r2SCAN meta-GGA run on La₉Mg₂In (P4/mmm) finished: computed band gap = 0.0 eV
r²SCAN + SOC run on CsK₂Au₃Bi₂ (R-3m) finished: valence spin splitting = 0.00 meV, valence spin splitting coefficient α = 0.00 eV Å, conduction spin splitting = 0.00 meV, conduction spin splitting coefficient α = 0.00 eV Å
r²SCAN+rVV10 run on Rb2EuCl5 (Pnma) finished: volume = 29 Å³/atom
HSE06 hybrid DFT run on Cs2KTbF6 (I4/m) (remark: 4f levels left out) finished: computed band gap = 8.7 eV
r²SCAN shifted to the HSE06 gap run on Zn₃In₂O₆ (P1) finished: refractive index at 589 nm (perpendicular to the ab plane) = 2.04, refractive index at 589 nm (at 10° from a) = 2.08, refractive index at 589 nm (at 10° from b) = 2.08
r²SCAN+rVV10 run on K₂Hg₂Br₅ (C2/m) finished: interband ε2 (0.5 eV) = 0.00, interband ε2 (0.75 eV) = 0.00, interband ε2 (1 eV) = 1.4, interband ε2 (1.25 eV) = 11, interband ε2 (1.5 eV) = 7.6, interband ε2 (2 eV) = 0.00
GW (G0W0@r²SCAN) run on ordered In₀.₅Ga₀.₅AlO₃ (C2/c) finished: computed least direct gap = 4.54 eV, quasiparticle weight at valence top = 0.79, quasiparticle weight at conduction bottom = 0.84, computed band gap with spin-orbit coupling = 4.54 eV, computed least direct gap with spin-orbit coupling = 4.54 eV
r2SCAN meta-GGA run on Ni₁₃Rh₂ (P-1) finished: mean Bader charge (Ni) = 0.05 e, mean Bader charge (Rh) = -0.30 e
r2SCAN meta-GGA run on LiAcPd2Ge2 (P-3m1) finished: electrons per atom (filled shells, Ac 6d) = 2.1, band centre from the Fermi level (filled shells, Ac 6d) = -2.64 eV, electrons per atom (filled shells, Ac 5f) = 0.4, band centre from the Fermi level (filled shells, Ac 5f) = -2.92 eV, electrons per atom (filled shells, Pd 4d) = 9.3, band centre from the Fermi level (filled shells, Pd 4d) = -3.53 eV
r2SCAN meta-GGA run on LaYGa₂ (Fm-3m) finished: electrons per atom (filled shells, Ga 4s) = 1.2, band centre from the Fermi level (filled shells, Ga 4s) = -6.09 eV, electrons per atom (filled shells, Ga 4p) = 2.0, band centre from the Fermi level (filled shells, Ga 4p) = -1.71 eV
r²SCAN+U+rVV10 run on NaMnInBr₄ (P2₁/m) finished: distance to the next valence band of its spin = 0.00 eV
r²SCAN+rVV10 run on Zr2GaTe (Cmcm) finished: bulk modulus = 66 GPa
r²SCAN+rVV10 run on CuGaTiTe₃ (P2₁/m) finished: plasma frequency = 0.52 eV, rms Fermi velocity = 1.66 ×10⁵ m/s, resistivity times mean free path = 342 ×10⁻¹⁶ Ω m², lowest plasma frequency = 0.27 eV, highest plasma frequency = 0.74 eV, resistivity times mean free path along best axis = 184 ×10⁻¹⁶ Ω m²
r2SCAN meta-GGA run on BaScBSe₄ (P2₁/m) finished: field gradient Vzz (Ba) = 6.29 ×10²¹ V/m², field gradient's asymmetry (Ba) = 0.46, quadrupole coupling size (Ba) = 35.9 MHz, highest NQR line (Ba) = 18.6 MHz, field gradient Vzz (Sc) = -3.03 ×10²¹ V/m², field gradient's asymmetry (Sc) = 0.87
r2SCAN meta-GGA run on TiNbMn (I4mm) finished: interband ε2 (0.5 eV) = 91, interband ε2 (0.75 eV) = 35, interband ε2 (1 eV) = 24, interband ε2 (1.25 eV) = 22, interband ε2 (1.5 eV) = 28, interband ε2 (2 eV) = 41
r²SCAN shifted to the HSE06 gap run on HfH₂Te (R3m) finished: computed onset above band gap = 0.52 eV, onset of direct absorption at 10 per μm = 1.36 eV, direct absorption at 589 nm = 32 per μm, efficiency of an ideal solar cell 0.5 μm thick by direct absorption = 16.7 %
r2SCAN meta-GGA run on La2Pt7 (R-3m) finished: states at the Fermi level = 0.85 per eV per atom
r²SCAN+rVV10 run on BiHfSe (C2/m) finished: volume = 26 Å³/atom
r2SCAN meta-GGA run on NaRa₄B₃N₆ (Im-3m) finished: mean electron effective mass = 0.32 m_e
r²SCAN+U+rVV10 run on manganese dioxide (MnO₂) (R-3m) finished: other spins edge below the valence band top = 0.17 eV, other spins edge above the conduction band bottom = 0.63 eV
r²SCAN+rVV10 run on C5H10 (P21/c) finished: nearest neighbours (C–H) = 1.09 Å
r2SCAN meta-GGA run on LaMgZn (Pmma) (remark: metallic, and in good metals electrons carry most of the heat) finished: bulk over shear modulus = 2.20, longitudinal sound speed = 3.63 km/s, transverse sound speed = 1.93 km/s, mean sound speed = 2.16 km/s, Debye temperature = 218 K, minimum lattice thermal conductivity = 0.48 W/(m K)
r²SCAN+rVV10 run on Ta₅NbTe₁₂ (C2/m) finished: formation energy = -0.4 eV/atom
r2SCAN meta-GGA run on Sc2MgIr4Al (P4/mmm) finished: mean Bader charge (Sc) = 1.62 e, mean Bader charge (Mg) = 1.62 e, mean Bader charge (Ir) = -1.73 e, mean Bader charge (Al) = 2.07 e
r2SCAN meta-GGA run on K3Au5Tl (Imma) finished: states at the Fermi level = 0.27 per eV per atom
r2SCAN meta-GGA run on Pt₉AuGa₂ (P4/mmm) finished: formation energy = -0.3 eV/atom
r²SCAN+rVV10 run on VC₁₀N₂H₈F₃ (I222) finished: formation energy = -0.6 eV/atom
r²SCAN+U shifted to the HSE06 gap run on Na₃Cd₂CoO₆ (C2/m) finished: refractive index at 589 nm (along b) = 1.05, refractive index at 589 nm (nearly perpendicular to the bc plane) = 2.23, refractive index at 589 nm (at 8° from c) = 2.46
r²SCAN+rVV10 run on CaAgZnCl5 (C2/c) finished: electron mass (along b) = 0.43 m_e, electron mass (at 5° from the normal to the bc plane) = 0.44 m_e, electron mass (at 5° from c) = 0.54 m_e
r2SCAN meta-GGA run on ErIr3B2 (P6/mmm) finished: states at the Fermi level per eV per atom of its element (Er 5d) = 0.18, states at the Fermi level per eV per atom of its element (Ir 5d) = 0.33, states at the Fermi level per eV per atom of its element (B 2p) = 0.13
r²SCAN+rVV10 run on VBi (Pmma) finished: electrons per atom (filled shells, V 3d) = 3.9, band centre from the Fermi level (filled shells, V 3d) = -1.70 eV, electrons per atom (filled shells, Bi 6s) = 1.9, band centre from the Fermi level (filled shells, Bi 6s) = -10.97 eV, electrons per atom (filled shells, Bi 6p) = 3.3, band centre from the Fermi level (filled shells, Bi 6p) = -2.92 eV
r²SCAN+rVV10 run on Rb₃La₃CeS₈ (R-3m) finished: formation energy = -2.1 eV/atom